splitting of surface-bound SiCl4 into adsorbed SiCl3 and one chlorine adatom on the silicon-terminated (112) face of tetragonal MoSi2 precovered with 6.5 bromine atoms per square nanometer, 1.24 nm² cell
functional: optB88-vdW//rev-vdW-DF2
remark: the same calculation in rev-vdW-DF2 missed its lab check on clean surfaces' barriers; the layer has a lower arrangement that the search missed; the surface itself rearranges; the layer rearranges into a higher form than its reference, and a lower one may exist; it binds differently on the clean surface
difference in gas-referenced transition-state energy between the covered and clean surfaces (covered − clean): 0.92 eV

amorphous HfO2 on monolayer WS2, O dangling bond (backed by two Hf) with Cl in place of the O (charge 0; 1.0 Å into the amorphous HfO2 from the interface; nearest its centre are Cl at 0.0 Å, Hf at 2.4 Å and Hf at 2.7 Å) in a stack
functional: PBEsol on HSE06+D3(BJ) geometries
remark: atoms' shifts narrowly missed their lab check; one small model of the interface
defect-induced initial-state Hf 4f core-level shift for one atom 2.4 Å from the defect center: -0.04 eV
defect-induced initial-state Hf 4f core-level shift for one atom 2.7 Å from the defect center: 0.02 eV
defect-induced initial-state O 1s core-level shift for one atom 2.8 Å from the defect center: 0.00 eV
defect-induced initial-state O 1s core-level shift for one atom 3.0 Å from the defect center: 0.09 eV
defect-induced initial-state S 2p core-level shift for one atom 3.1 Å from the defect center: -0.12 eV
defect-induced initial-state O 1s core-level shift for one atom 3.1 Å from the defect center: -0.05 eV

the reactant complex of the gas-phase protolysis MoH2Cp2 + CH3CH(CH3)OH → MoH(CH3CH(CH3)O)Cp2 + H2, singlet
functional: ωB97X-D3(BJ)
molybdenum–hydrogen distance for the bond that the reaction cleaves: 1.68 angstrom
Mo-H Mayer bond order (bond broken by the reaction): 0.82
hydrogen–oxygen distance for the bond that the reaction cleaves: 0.98 angstrom
H-O Mayer bond order (bond broken by the reaction): 0.92
Mo-O bond distance (bond that forms during the reaction): 3.70 angstrom
Mayer bond index of the Mo-O bond that the reaction creates: 0.00

Al(Me-amd)(CH3)* → Al(CH3)* + Me-amd* on Al/Ru-terminated RuAl(110), Me-amd: N,N'-dimethylacetamidinate
functional: rev-vdW-DF2
remark: this method puts whole depositions too far uphill
reaction energy relative to isolated adsorbed species, without coadsorbate interactions: -0.10 eV